DFT results

DFT (LDA) predicts that C₃Ge₂Pb₃Sn₂ [#160] has a calculated E_gap of 0.0 eV.
HSE06@PBE gives B₃GaN₃P [#25] (external pressure of 8 GPa) a calculated E_gap of 2.4 eV.